Q: What does DFT-r2SCAN give for the lithium magnesium antimonide LiMgSb (P4/nmm, #129)?
A: The lowest optical phonon at the zone centre (negative if imaginary) is 75.42 cm⁻¹.

Task: estimate the DFT-PBEsol result for β-NaS (P63/mmc) (+1.5% biaxial strain in the (11-20) plane).
Answer: lowest optical phonon at the zone centre (negative if imaginary) 59.70 cm⁻¹

Task: estimate the MACE-MPA-0 (machine-learned potential) result for the titanium molybdenum nitride Ti2MoN3 (Immm, #71).
Answer: lowest optical phonon at the zone centre (negative if imaginary) -33.37 cm⁻¹

Task: estimate the SevenNet-l3i5 (machine-learned potential) result for ZrNb3O8 (Cm).
Answer: lowest optical phonon at the zone centre (negative if imaginary) 48.94 cm⁻¹

Task: estimate the EAM (force field) result for L12 Co3Pt (at 15 gigapascals).
Answer: lowest optical phonon at the zone centre (negative if imaginary) 164.7 cm⁻¹

Q: What does DFT-PBE give for SnSiO4 (Cmmm, #65) (uniaxial strain ∥ [100]: +1%)?
A: The lowest optical phonon at the zone centre (negative if imaginary) is 147.3 cm⁻¹ and the mean electronic relative permittivity is 4.179.

Q: What does SevenNet-l3i5 (machine-learned potential) give for Cd2TiO4 (Pbam)?
A: The lowest optical phonon at the zone centre (negative if imaginary) is -151.0 cm⁻¹.

Q: What does MACE-MPA-0 (machine-learned potential) give for the lithium tantalum bismuth nitride Li2TaBiN4 (C2/m, #12)?
A: The lowest optical phonon at the zone centre (negative if imaginary) is -179.6 cm⁻¹.

Task: estimate the DFT (LDA) result for the magnesium zinc oxide Mg2ZnO3 (I4/mmm, #139) (uniaxial strain ∥ [100]: +0.8%).
Answer: lowest optical phonon at the zone centre (negative if imaginary) 167.7 cm⁻¹

Q: What does SevenNet-l3i5 (machine-learned potential) give for the sodium calcium bismuth selenide Na3CaBiSe4 (P-43m, #215)?
A: The lowest optical phonon at the zone centre (negative if imaginary) is 44.89 cm⁻¹.

Task: estimate the GFN1-xTB (tight binding) result for SiGe (P21/m) (+1% biaxial strain in the (001) plane).
Answer: lowest optical phonon at the zone centre (negative if imaginary) 70.31 cm⁻¹

Task: estimate the DFT (LDA) result for ZnCd3Te4 (P-43m) (-3.6% uniaxial strain along [110]).
Answer: lowest optical phonon at the zone centre (negative if imaginary) 33.66 cm⁻¹

Q: What does SevenNet-l3i5 (machine-learned potential) give for marcasite-type ruthenium diarsenide (uniaxial strain ∥ [010]: +0.75%)?
A: The lowest optical phonon at the zone centre (negative if imaginary) is 85.18 cm⁻¹.

Q: What does PET-OMat-S (machine-learned potential) give for GdHgPb (P63/mmc)?
A: The lowest optical phonon at the zone centre (negative if imaginary) is -40.50 cm⁻¹.

Task: estimate the MACE-MPA-0 (machine-learned potential) result for GaBC (P-6m2) (remark: doubtful: it relaxed to a cell whose proportions differ from the given one's by over 8%).
Answer: lowest optical phonon at the zone centre (negative if imaginary) -109.0 cm⁻¹

Q: What does Stillinger-Weber (force field) give for a two-dimensional (2D) nanosheet of WSTe (strained -1% along both in-plane axes)?
A: The lowest optical phonon at the zone centre (negative if imaginary) is 141.7 cm⁻¹.